First-principles data

At the TASK on r²SCAN+rVV10 geometries level, a shorted capacitor of polar (Pca21) Hf0.5Zr0.5O2 (001) on Ti-ended TiN(111) and under Mo(110) (8 cation planes thick, ordered alloy, rock-salt TiN and bcc Mo strained to fit the film, abrupt single-domain model, polarization counted from cubic fluorite) (remark: not checked against measurements; such voltages were far off in lab checks, mostly with the wrong sign) shows a built-in voltage (top electron barrier minus bottom, at zero displacement field) of 1.01 V.
According to DD-PBE0 on HSE06 geometries, Hg on Si's site in β-Si3N4 [P63/m] (charge +1, spin 3/2, about C1 symmetry, nucleus: N with 2 Si at 1.74 Å and 1 Hg at 2.13 Å, with the most spin) (remark: the ground state is unsure) has an isotropic ¹⁴N hyperfine coupling a of 11.0 MHz, an axial ¹⁴N hyperfine coupling b (A∥ = a + 2b) of 11.6 MHz, a quadrupole coupling eQVzz/h of ¹⁴N of 4.02 MHz and a net spin on the atom (in its Voronoi cell) of 0.795 electrons.